DFT results

monoclinic SnZrSiO$_6$ in #3 was studied in PBE, where its mean bond length between the Zr site and its 4 nearest neighbours equals 1.958 angstrom. Within PBE, monoclinic GeZr$_2$O$_6$ in #5 is found to have a mean bond length between the Zr site and its 4 nearest neighbours of 1.964 angstrom. Within PBEsol, Zr3GeSi2N8 in Pm is found to have a mean bond length between the Zr site and its 4 nearest neighbours of 2.032 angstrom. monoclinic BaAl$_2$ZrO$_6$ in #11 was studied in PBEsol, where its mean bond length between the Zr site and its 4 nearest neighbours equals 2.016 angstrom. monoclinic ZrGe$_3$Si$_2$N$_8$ in #6 was studied in PBE, where its mean bond length between the Zr site and its 4 nearest neighbours equals 2.020 angstrom. Within PBE, monoclinic ZrSiN$_2$O in #8 is found to have a mean bond length between the Zr site and its 4 nearest neighbours of 2.070 angstrom. Within PBEsol, cubic zirconium titanate in #216 (constrained to the GeTiO$_4$ lattice) is found to have a mean bond length between the Zr site and its 4 nearest neighbours of 1.834 angstrom. ZrTi3N4Cl4 in Cmm2 was studied in PBE+D3(BJ) (remark: doubtful), where its mean bond length between the Zr site and its 4 nearest neighbours equals 2.134 angstrom. monoclinic NaHZr$_2$O$_5$ in #8 was studied in r2SCAN+D3(BJ), where its mean bond length between the Zr site and its 4 nearest neighbours equals 2.043 angstrom.